DFT results

Task: estimate the DFT-PBEsol result for a neutral Ni vacancy in NiAl7 (space group P-1) (32-atom cell, Al-rich).
Answer: E_form 0.70 eV

Q: What does rVV10 give for a neutral molybdenum-on-tellurium antisite (site 1 of 4) in monoclinic ordered W₀.₅Mo₀.₅Te₂ (space group P2₁/m, No. 11) (24-atom cell, from the pure elements)?
A: The E_form is 3.30 eV.